Calculated properties

Formula; Symmetry; System; Theory; Remark; Result
bare monoclinic HfO2(-111); -; "Se atom (in HSe; bonded to H, and to 2 Hf of the surface) of reacted H2Se (split into HSe (on Hf) and H (on O)), coverage 0.76 per nm²"; r²SCAN on r²SCAN+rVV10 geometries; other products may be lower; "Bader charge of Se (ground state) -0.50 e; Bader charge of Se (with the core hole, counting its charge) -0.17 e; adsorbate's gain of Bader electrons with the core hole (which overstates the charge transfer) 0.34"
bixbyite In2O3; Ia-3; Br on O's site, charge +2, spin 1/2, about C1 symmetry, nucleus: O with 4 In at 2.12 to 2.25 Å, 2.69 Å from the atom with the most spin; PBEsol on HSE06 geometries; -; "isotropic ¹⁷O hyperfine coupling a -4.79 MHz; axial ¹⁷O hyperfine coupling b (A∥ = a + 2b) -12.1 MHz; quadrupole coupling eQVzz/h of ¹⁷O -2.21 MHz; net spin on the atom (in its Voronoi cell) 0.073 electrons"
hydroxylated α-Al2O3(0001), with 15.3 bridging OH per nm²; -; "band of the O-H stretch of weakly hydrogen-bonded OH bonded to two Al (the 3rd highest in wavenumber of 3 such; one mode per cell) at the reacting site after the step Ru(dmbd)(CO)3 → Ru(dmbd)(CO)2* + CO (dmbd = 2,3-dimethylbutadiene), 1.4 nm² cell"; r²SCAN+rVV10; "not checked against measurements; the product may have lower forms"; infrared intensity (per cell, field normal to the surface) 150 km/mol
cleavage of the Si-Si linkage in the Si cluster model Si(OH)₃-Si(OH)₃ by H2O in aqueous solution; -; 3 further explicit waters, in pure water, associative path; r²SCAN-D4/SMD//B3LYP-D4; "this method missed its lab check; in ωB97M-V/SMD it lies below a neighboring minimum, so is no barrier from that side"; Gibbs energy of the first transition state relative to the separated reactants (Si-O forms and 2 H transfers, 25 °C) 66.0 kJ/mol
m-ZrO₂; -; Pt-for-Zr substitution, charge -1, spin 1/2, about C1 symmetry, nucleus: Zr with 7 O at 1.99 to 2.32 Å, 3.97 Å from the atom with the most spin; HSE; "hardly checked against measurements for such a metal; this charge is never the stable one; the isotropic part is numerically unsure by about 3 MHz; the isotropic part lacks core polarization"; isotropic ⁹¹Zr hyperfine coupling a -4.59 MHz
the gas-phase protolysis Ta(CH3)3Cl2 + PH3 → Ta(CH3)3(PH2)Cl + HCl; -; -; ωB97X-D3(BJ); -; "activation entropy at 298 K and 1 bar (from separated reactants, singlet path) -159.2 J/(mol K); zero-point contribution to the activation enthalpy (from separated reactants, singlet path) -0.7 kJ/mol"
gas-phase dissociation NbCl5(NCMe)⁺ → NbCl4(NCMe)⁺ + Cl; -; NCMe: acetonitrile; ωB97M-V//ωB97X-D3(BJ); not checked against measurements; dissociation energy at 0 K 0.58 eV
low-cristobalite SiO₂(101) carrying 4.9 single (Q³) SiOH groups per 100 Å²; -; reaction O-H* + Al2Me6 → O-Al2Me5* + CH4 (first ligand exchange), 1.63 nm² cell; HSE06-D3(BJ)//r²SCAN+rVV10; -; "theoretical gap of the thin slab with its surface states (before the step) 7.75 eV; highest occupied level of the slab (before the step, relative to vacuum) -9.20 eV; lowest unoccupied level of the slab (before the step, relative to vacuum) -1.44 eV; theoretical gap of the thin slab with its surface states (after the step, with any gaseous product gone) 5.49 eV; highest occupied level of the slab (after the step, with any gaseous product gone, relative to vacuum) -6.85 eV; lowest unoccupied level of the slab (after the step, with any gaseous product gone, relative to vacuum) -1.37 eV"
a bilayer of PtSSe (Se-Pt-S from the bottom) on ZrS2 with its upper layer shifted 5/6 of the cell's long diagonal from AbC CbA stacking; -; sites lettered from the bottom, anions in capitals, strained to a common lattice, AbC AcB is at 1/3; r²SCAN+rVV10; not checked against measurements; "energy relative to AbC AcB stacking 51.49 meV per unit cell; interlayer spacing between the facing atomic planes 3.434 Å; electrostatic potential step (vacuum above minus below) -612.0 mV"
Mo; Im-3m; Mg-O pair (Mg on Mo's site and interstitial O), 108-site supercell, 2.20 Å apart, sharing 4 host neighbours, O beside 5 Mo; r²SCAN; "not checked against measurements; the interaction reaches far, so further shells and periodic images may matter"; binding energy (positive if they attract) 0.769 eV
wurtzite GaN; -; Ta-for-Ga substitution, charge +1, spin 1/2, about Cs symmetry, nucleus: N with 3 Ga at 1.97 to 1.98 Å and 1 Ta at 2.02 Å, 2.02 Å from the atom with the most spin; PBEsol on HSE06 geometries; -; "isotropic ¹⁴N hyperfine coupling a 0.10 MHz; axial ¹⁴N hyperfine coupling b (A∥ = a + 2b) 1.00 MHz; quadrupole coupling eQVzz/h of ¹⁴N -1.05 MHz; net spin on the atom (in its Voronoi cell) 0.035 electrons"
substitutional nitrogen (N_O) near the interface in an amorphous HfO₂-on-In₃GaZn₂O₈ stack, both layers amorphous; -; 0.5 Å into the amorphous HfO2 from interface 1, at a site bonded to 2 Hf + 1 In + 1 Zn, Fermi level at the VBM of amorphous In3GaZn2O8, against N2 molecules and O2 molecules; HSE; "one site in one model; includes a wider rearrangement of the stack; not converged with the cell's size; not checked against measurements"; "formation energy (charge +5) -2.07 eV; formation energy (charge +4) -0.93 eV; formation energy (charge +3) 1.24 eV"